tantalum oxide Ta13O33 (P2/m) | r2SCAN meta-GGA | density: 8.45 g/cm³ | energy above competing phases: 48 meV/atom | cohesive energy: 7.30 eV/atom | states at Fermi level: 0.17 per eV per atom
zirconium lead carbide Zr3Pb2C2 (R-3m) | r2SCAN meta-GGA | energy above competing phases: 80 meV/atom | states at Fermi level: 0.30 per eV per atom
B5CN4 (Pmma), (103) surface | DFT (PBEsol) | surface energy: 3.41 J/m²
Rb2Se (Pnma) | HSE06 hybrid DFT | calculated least direct gap: 2.64 eV